| Compound | Symmetry | System | Functional | Remark | Result |
|---|---|---|---|---|---|
| amorphous In-Ga-Zn oxide (In:Ga:Zn = 3:1:1) | - | O atom (neighbours In at 2.04 Å (which has 4 O), In at 2.05 Å (6 O), In at 2.10 Å (5 O)), defect-free, quenched sample 6, 1 eV broadening, energy scale calibrated to ZnO's measured peak | r2SCAN with a full core hole | not checked against measurements; a learned potential made the glass | O K-edge absorption cross section at the 1st of 3 peaks 1.18 Mb; O K-edge XAS intensity at the top of peak 2 of 3 (as a cross section) 0.89 Mb; maximum cross-section of the 3rd of 3 peaks in the O K-edge absorption spectrum 0.41 Mb |
| gas-phase protolysis Pt(MeCp)(CH3)2I + HI → Pt(MeCp)(CH3)I2 + CH4 | - | - | ωB97M-V//ωB97X-D3(BJ) | this method missed its lab check on activation energies | relative enthalpy ΔH of the singlet TS in step 1 of 2 at 298 K (separated reactants as zero) 101.4 kJ mol⁻¹ |
| trigonal Ni2Al3 | P-3m1 | unsupported 1.4-nm-thick nanosheet with (11-20) faces, made, 7 atomic layers thick, [1-100] transport direction, T = 300 K | PBEsol on rescaled r2SCAN geometries | not checked against measurements | ballistic conductance per unit width for a Fermi level shift of -0.2 eV 10.9 G₀/nm; ballistic conductance per unit width for a Fermi level shift of -0.1 eV 10.7 G₀/nm; ballistic conductance per unit width for a Fermi level shift of +0.1 eV 10.3 G₀/nm; ballistic conductance per unit width for a Fermi level shift of +0.2 eV 10.6 G₀/nm |
| InP (F-43m) with Hg on 1.56% of the In sites (3.1×10²⁰ cm⁻³) | - | periodic array of neutral dopants, at the undoped r2SCAN+rVV10 lattice, no spin-orbit coupling | r2SCAN | not checked against measurements | band velocity renormalization v/v_undoped at the Fermi surface (corrected for Brillouin-zone folding) 0.94; unfolded-band spectral weight at kF 84 %; relative Hg weight in the band's Fermi-surface states 3.9 %; projected weight of the undoped band on the atom to be replaced, at the Fermi surface 0.4 % |
| molybdenum cluster (n = 6) on a bare IrO2(110) substrate | - | not reacted with the substrate | PBEsol | the same calculation in r2SCAN+rVV10 missed its lab check; may include a change of the surface itself; a larger cell may hold a lower, longer shape; rests on an intact structure that is metastable against reacting with the surface; the thin slab distorts | ΔE(upright or heaped − flat-lying) -0.20 eV |
| the reaction Ir(acac)3* → Ir(acac)2* + acac* on Ir(100) | - | acac: acetylacetonate | harmonic transition-state theory on RPBE//rev-vdW-DF2 | DFT didn't follow the whole path; the reactant is unbound in this method, so this means little | log10(k1/s⁻¹), forward step, T = 200 °C -6.3; log10(k1/s⁻¹), forward step, T = 300 °C -3.0; log10(k1/s⁻¹), forward step, T = 400 °C -0.6 |
| amorphous In-Ga-Zn oxide (In:Ga:Zn = 2:3:1) | - | O atom (bonded to 2 Ga and 1 Zn; to 2 Ga without the defect; 3.86 Å from the defect) at interstitial H (charge -1; as a hydroxyl; nearest metals Zn at 2.3 Å, Zn at 2.4 Å, Ga at 2.5 Å, Ga at 2.6 Å and Zn at 2.7 Å) | r2SCAN | such values missed their lab check; a learned potential made the glass; metals trap two of the electrons, and in HSE06 such forms are almost never as stable as charge +1 | oxygen-17 quadrupolar coupling C_Q 5.04 MHz; ηQ 0.68 |
| 6-fold site of α-AlF3(01-12) | - | reaction Al* + F* + HCl(g) → AlCl* + HF(g) at a top Al atom (originally bonded to 6 F), A = 1.92 nm² per surface cell | r2SCAN+rVV10 | not checked against measurements | ΔE_uptake of the ligand 0.35 eV |